First-principles data

1. half-Heusler TaFeSb, temperature: 900, bands: hse06, carriers: holes, doping: 19: AMSET without the carriers' screening of phonons (r2SCAN's bands fitted to HSE06's, with spin-orbit coupling) μh (AMSET, 900 K) 13 cm²/(V s), hole drift mobility along the second-best axis at T = 900 K from AMSET 13 cm²/(V s), polar optical phonon (POP) fraction of intrinsic hole scattering at 900 K 93 %, polar optical phonon scattering rate of holes in the pure crystal at 900 K 116.0 per ps, μp from AMSET at 900 K and 10¹⁹ holes/cm³ 13 cm²/(V s), electrical conductivity σ computed with AMSET for 10¹⁹ cm⁻³ hole doping at 900 K 21 S/cm
2. ScTi2Os3 (P4/mmm), spin-orbit: if heavy: the Boltzmann equation for a metal (r2SCAN, scaled by Ziman's formula, with PBEsol's spin-orbit correction) ρph(77 K) from Ziman's formula (r2SCAN, with any SOC correction) 0.95 micro-ohm cm
3. Al1 Cl3 (R-3c): DFT-r2SCAN electron effective mass for density of states calculations 0.67 m_0, DOS effective mass md* for holes 1.88 m_0, closest approach in energy of the next band to the lowest conduction band in the vicinity of the CBM 2.74 eV, electron effective mass in the lightest direction 0.58 m_0, heaviest principal electron mass 0.78 m_0, splitting between the spin-up and spin-down conduction band minima 0.00 eV
4. Cs5 P3 Sn1 (P2₁/c): DFT-r2SCAN Debye sound velocity 1.45 km/s, max. P-wave velocity VP over all directions 2.95 km/s, lowest elastic wave velocity along any direction 0.87 km/s, polycrystalline acoustic impedance 10.7 MRayl, minimum lattice thermal conductivity at 300 K (Cahill model) 0.25 W/m·K
5. sulvanite-type Cu₃VTe₄ (P-43m), temperature: 300, mass of: V, mass: 181.0: Boltzmann equation in r2SCAN, with V's mass set to 181 Tr(κph)/3 at T = 300 K from the phonon Boltzmann equation at the r2SCAN level, with one atomic species assigned a different mass 5.81 W/m·K, largest principal value of the r2SCAN BTE lattice thermal conductivity tensor at 300 K with the mass of one element artificially altered 5.81 W/m·K, lowest directional κL at 300 K (r2SCAN, phonon BTE, mass of one element altered) 5.81 W/m·K, κL,max/κL,min at 300 K (r²SCAN, BTE, mass of one element modified) 1.00, r2SCAN BTE isotope-pure κph at T = 300 K, averaged over directions, with one element assigned a different mass 5.88 W/m·K, mean phonon Γ/ω at 300 K (r2SCAN BTE, atomic mass of one species altered) 1.09 %
6. Al3 Ga2 I9 S1 (P-1): DFT-r2SCAN mass density 3.85 g/cm3, formation energy with respect to competing phases 35 meV/atom, crystal binding energy relative to isolated atoms 2.75 eV atom⁻¹
7. Ca5Tm10H4O10F16 (P-3m1): DFT-PBEsol mean atomic volume 12.4 Å³/atom
8. GaMoO4 (I41md): r2SCAN+U maximum on-site magnetic moment 0.54 Bohr magnetons, Js 0.00 T, lowest energy among non-FM spin configurations, referenced to FM -9 meV per magnetic atom
9. Al3 Ga1 N4 (P3m1): r2SCAN+rVV10 elastic shear modulus 127 GPa, modulus of elasticity 316 GPa
10. Be2 Se1 Te1 (P-4m2): DFT-HSE06 net spin moment 0.00 Bohr magnetons per atom
11. O4 Sb1 Sc1(100) (Cmmm): DFT-r2SCAN specific surface energy 0.78 J/m²
12. As3 Cd3 Ge1 Hg3 Rb1 S12(10-11) (R3): r2SCAN+rVV10 (remark: may be polar) specific surface energy 0.58 J/m²